{"compound": "NpCu4Al8", "space_group": "I4/mmm, #139", "system": "+4.5% biaxial strain parallel to (001)", "method": "LDA", "total magnetic moment per atom [Bohr magnetons per atom]": 0.32}
{"compound": "Fe7Mo6", "space_group": "R-3m", "method": "HSE06", "total magnetic moment per atom [Bohr magnetons per atom]": 1.61}
{"compound": "ZrTiVTe6", "space_group": "Cm", "method": "rVV10", "remark": "not the ground state", "total magnetic moment per atom [Bohr magnetons per atom]": 0.18}
{"compound": "elpasolite Cs2KVF6", "method": "LDA", "total magnetic moment per atom [Bohr magnetons per atom]": 0.20}
{"compound": "Yb2Eu2Bi2O", "space_group": "I4/mmm, #139", "system": "+4.5% biaxial strain parallel to (001)", "method": "PBEsol", "remark": "4f moments left out", "total magnetic moment per atom [Bohr magnetons per atom]": 2.00}
{"compound": "ordered Ta0.5Nb0.5Co2", "space_group": "P-3m1, #164", "method": "r²SCAN", "remark": "doubtful: two programs disagree under PBEsol", "total magnetic moment per atom [Bohr magnetons per atom]": 1.18}
{"compound": "Ni3Co3Ga2", "space_group": "Pmmm, #47", "method": "optB88-vdW", "total magnetic moment per atom [Bohr magnetons per atom]": 0.57}
{"compound": "RuPd3Ge2Si2", "space_group": "P4mm, #99", "method": "r²SCAN", "total magnetic moment per atom [Bohr magnetons per atom]": 0.07}